r2SCAN+rVV10 run on Rb2HgPaCl6 [R3] finished: conduction-band density-of-states effective mass = 14 m_0, CB effective density of states at 300 K = 1.4e+21 cm^-3, spacing of the two lowest conduction bands in the spin channel of the CBM = 0.00 eV, E_CBM(opposite spin) − E_CBM = 0.37 eV, effective hole mass for density of states calculations = 20 m_0, hole effective density of states (Nv) at 300 K = 2.2e+21 cm^-3
r2SCAN+rVV10 run on K2BaBiH [P4/mmm] finished: conduction-band density-of-states effective mass = 0.71 m_0, CB effective density of states at 300 K = 1.5e+19 cm^-3, energy of the next conduction band above the lowest one = 0.00 eV, hole effective mass = 0.32 m_0, effective hole mass for density of states calculations = 0.86 m_0, hole effective density of states (Nv) at 300 K = 2e+19 cm^-3
r2SCAN+U run on RbCaUBr6 [P-31c] finished: conduction-band density-of-states effective mass = 8.6 m_0, CB effective density of states at 300 K = 6.3e+20 cm^-3, spacing of the two lowest conduction bands in the spin channel of the CBM = 0.00 eV, E_CBM(opposite spin) − E_CBM = 0.51 eV, effective hole mass for density of states calculations = 30 m_0, hole effective density of states (Nv) at 300 K = 4.1e+21 cm^-3
r²SCAN run on K4Ba3PaO8 [C2/m] finished: conduction-band density-of-states effective mass = 2.5 m_0, CB effective density of states at 300 K = 9.9e+19 cm^-3, spacing of the two lowest conduction bands in the spin channel of the CBM = 3.21 eV, E_CBM(opposite spin) − E_CBM = 3.13 eV, hole effective mass = 2.6 m_0, effective hole mass for density of states calculations = 3.4 m_0
r²SCAN run on NaAgGaF6 [P4_2nm] finished: conduction-band density-of-states effective mass = 10 m_0, CB effective density of states at 300 K = 8.1e+20 cm^-3, spacing of the two lowest conduction bands in the spin channel of the CBM = 0.00 eV, effective hole mass for density of states calculations = 33 m_0, hole effective density of states (Nv) at 300 K = 4.8e+21 cm^-3, spacing between the uppermost valence band and the next one of like spin = 0.00 eV
r²SCAN run on CuCdPdO4 [Imma] finished: conduction-band density-of-states effective mass = 0.46 m_0, CB effective density of states at 300 K = 7.8e+18 cm^-3, spacing of the two lowest conduction bands in the spin channel of the CBM = 0.26 eV, hole effective mass = 5.8 m_0, effective hole mass for density of states calculations = 7.8 m_0, hole effective density of states (Nv) at 300 K = 5.4e+20 cm^-3
r²SCAN run on CuSn(SO4)2 [P-1] finished: conduction-band density-of-states effective mass = 11 m_0, CB effective density of states at 300 K = 9.8e+20 cm^-3, spacing of the two lowest conduction bands in the spin channel of the CBM = 2.54 eV, hole effective mass = 10 m_0, effective hole mass for density of states calculations = 6.8 m_0, hole effective density of states (Nv) at 300 K = 4.4e+20 cm^-3
r2SCAN+U run on Sr2CrVO6 [Fm-3m] finished: conduction-band density-of-states effective mass = 2.2 m_0, CB effective density of states at 300 K = 8.4e+19 cm^-3, spacing of the two lowest conduction bands in the spin channel of the CBM = 0.42 eV, hole effective mass = 2.5 m_0, effective hole mass for density of states calculations = 4.1 m_0, hole effective density of states (Nv) at 300 K = 2.1e+20 cm^-3
r2SCAN+rVV10 run on Sr2Ca2SbAsO [I4mm] finished: conduction-band density-of-states effective mass = 0.31 m_0, CB effective density of states at 300 K = 4.4e+18 cm^-3, energy of the next conduction band above the lowest one = 0.93 eV, hole effective mass = 0.43 m_0, effective hole mass for density of states calculations = 1.5 m_0, hole effective density of states (Nv) at 300 K = 4.8e+19 cm^-3
r²SCAN run on BaTiS3 [Cc] finished: conduction-band density-of-states effective mass = 0.91 m_0, CB effective density of states at 300 K = 2.2e+19 cm^-3, energy of the next conduction band above the lowest one = 0.91 eV, hole effective mass = 0.96 m_0, effective hole mass for density of states calculations = 1.1 m_0, hole effective density of states (Nv) at 300 K = 3e+19 cm^-3
r2SCAN+rVV10 run on Cs2TlScBr6 [R-3] finished: conduction-band density-of-states effective mass = 4.9 m_0, CB effective density of states at 300 K = 2.7e+20 cm^-3, energy of the next conduction band above the lowest one = 0.02 eV, hole effective mass = 1.5 m_0, effective hole mass for density of states calculations = 2.7 m_0, hole effective density of states (Nv) at 300 K = 1.1e+20 cm^-3
r2SCAN+rVV10 run on K2ZnSiSe4 [Fddd] finished: conduction-band density-of-states effective mass = 1.1 m_0, CB effective density of states at 300 K = 2.8e+19 cm^-3, energy of the next conduction band above the lowest one = 0.06 eV, hole effective mass = 1.4 m_0, effective hole mass for density of states calculations = 1.5 m_0, hole effective density of states (Nv) at 300 K = 4.8e+19 cm^-3